Calculated properties

ScInN2 in C2/m, +2% biaxial strain in the (001) plane
functional: PBEsol
cell volume per atom: 12.2 Å3/atom

HfTi₂VSi₄ in Pmm2, orthorhombic
functional: revTPSS
remark: doubtful: it includes the strain energy of another functional's geometry
E_form: -0.55 eV/atom

silver aluminate (AgAlO₂) in R3m, rhombohedral, 4.5 GPa
functional: RPBE+D3+SOC
calculated bandgap: 1.16 eV
measured: AgAlO2 (β, cristobalite type) at ambient pressure: band gap = 2.95 eV

TiSn₃S₈ in R-3m, rhombohedral
functional: LDA
electron effective mass m*: 0.62 m0

Ga2TeS in P4/mmm, at 1 GPa
functional: LDA
cell volume per atom: 20.4 Å3/atom

Ni3Ag3Sb2 in P4mm
functional: PBEsol
average DOS within approximately ±0.2 eV of the Fermi level: 0.725 states/eV per atom

Fe₃Pt₄Ni₅ in Amm2, orthorhombic, (010)-plane biaxial strain: +4.5%, cell clamped out of plane
functional: PBEsol
spin polarization P close to the Fermi level: -52.88 %
largest on-site spin moment: 3.116 μ_B
E_strain: 72.10 meV atom⁻¹
mean in-plane stress (negative in compression): 18.75 GPa

Pb₂SnNb₃O₉ in P4/mmm, tetragonal
functional: MACE-MPA-0 (machine-learned potential)
E_form: -2.04 eV/atom

HfTaSi₃Ge in Cm, monoclinic
functional: r2SCAN
cell volume per atom: 15.9 Å3/atom

KZn₂Ga₂ in P4/nmm, tetragonal
functional: rSCAN
remark: doubtful: it includes the strain energy of another functional's geometry
E_form: -0.03 eV/atom

ZrNbN2 in P4/mmm
functional: SCAN
average DOS within approximately ±0.2 eV of the Fermi level: 0.420 states/eV per atom
average Fermi velocity: 8.833 10⁵ m/s

TiRuP in P-62m, hexagonal
functional: rev-vdW-DF2
calculated bandgap: 0.00 eV
measured: band gap = 0 eV (C22 (Fe2P type), a metal, no gap)